Calculated properties

## tetragonal B1 Sb2 Sc4 (space group I4/mmm, #139)
HSE06 results
calculated electronic band gap: 0.00 eV